Computed values

## AsS<sub>2</sub> (space group No. 12), +2% uniaxial deformation along [010]
HSE06+D3 results
mean electron effective mass: 0.55 m_e

## Ni<sub>3</sub>Cu<sub>3</sub>Co<sub>2</sub> (space group No. 6)
PET-OMat-S (machine-learned potential) results
volume: 11.1 Å³/atom

## MgCd<sub>5</sub>S<sub>3</sub>Te<sub>3</sub> (space group No. 8)
DFT-r2SCAN results
volume: 29.6 Å³/atom

## Zn2CrO4 (space group C2/c), on the lattice of Zn2WO4
BLYP results
net magnetic moment: 0.29 μB/atom

## ScCuSeTe (space group No. 160), -4.5% uniaxial deformation along [11-20]
DFT-r2SCAN results
mean transverse strain: 1.742 %

## Bi<sub>4</sub>AuPd<sub>2</sub> (space group No. 166), at p = 1 GPa
mBEEF results
density of states within about 0.2 eV of the Fermi level: 0.373 states/eV per atom

## NbHf<sub>4</sub>C<sub>4</sub> (space group No. 87), -3% (001) biaxial strain
DFT (LDA) results
density of states within about 0.2 eV of the Fermi level: 0.451 states/eV per atom

## SnSc<sub>4</sub>Se<sub>3</sub> (space group No. 65), -1.5% (010) biaxial strain
rMS-RPBEl results
density of states within about 0.2 eV of the Fermi level: 0.427 states/eV per atom

## Cs3K2AgSb2 (space group R-3m), -3.6% biaxial strain in the (10-10) plane
DFT-r2SCAN results
mean electron effective mass: 0.65 m_e

## Ta<sub>2</sub>NiO<sub>6</sub> (space group No. 65)
DFT-PBEsol results
remark: not the ground state
formation energy: -2.38 eV/atom

## Au<sub>3</sub>SrBaGe<sub>4</sub>As (space group No. 25)
DFT-HSE06 results
density of states within about 0.2 eV of the Fermi level: 0.308 states/eV per atom

## α-KrF<sub>2</sub>
r2SCAN+D3(BJ) results
formation energy: -0.08 eV/atom
measured: KrF2 (solid): formation enthalpy = 0.0649 eV/atom (298 K)